First-principles data

The (11-20) surface of Ga3Al2P4Sb (R3m) (3.9 Å film) was studied in DFT (LDA), where its E_vac − E_VBM equals 5.7 eV.